Simulation summary

Q: What does harmonic transition-state theory on optB88-vdW//rev-vdW-DF2 give for the conversion of adsorbed N2H4 and adsorbed iodine into adsorbed NH2NH and adsorbed HI on Mo(110) (remark: the same calculation in rev-vdW-DF2 missed its lab check on barriers)?
A: The log10 of the forward rate constant in s⁻¹ (200 °C, per site at unit coverages) is -6.0, the log10 of the forward rate constant in s⁻¹ (300 °C, per site at unit coverages) is -2.5, the log10 of the forward rate constant in s⁻¹ (400 °C, per site at unit coverages) is -0.1 and the log10 of the backward rate constant in s⁻¹ (300 °C, per site at unit coverages) is 6.6.

Task: estimate the harmonic transition-state theory on RPBE//rev-vdW-DF2 result for *CH3NH → *CH3N + *H on the Al/Sc-terminated Al3Sc(111) facet.
Answer: log10 of the forward rate constant in s⁻¹ (200 °C) 4.7, log10 of the forward rate constant in s⁻¹ (300 °C) 6.2, log10 of the forward rate constant in s⁻¹ (400 °C) 7.2 and log10 of the backward rate constant in s⁻¹ (300 °C, per site at unit coverages) 1.1